First-principles data

| compound | case | functional | remark | ¹⁷O quadrupolar coupling constant C_Q [MHz] | quadrupole asymmetry parameter η |
|---|---|---|---|---|---|
| melt-quenched amorphous InGaZnO₄ (quench rate 3 K/ps) | O atom (of a hydroxyl; neighbours Ga at 1.92 Å (which has 5 O), In at 2.18 Å (5 O); H at 0.971 Å; 0.97 Å from the defect) at interstitial H (charge -1; as a hydroxyl; nearest metals Ga at 2.4 Å, In at 2.7 Å, Ga at 2.7 Å, In at 2.9 Å and Ga at 3.2 Å) | HSE06 on r2SCAN geometries | such values missed their lab check; a learned potential made the glass; it may ionize in a larger cell; metals trap two of the electrons, and in HSE06 such forms are almost never as stable as charge +1; the sign means little, as η is near 1 | 7.03 | 0.80 |